Calculated properties

Compound	Space group	Method	Average volume per atom [Å3/atom]
Bi<sub>2</sub>NiO<sub>6</sub>	P321, trigonal	r²SCAN+U	12.6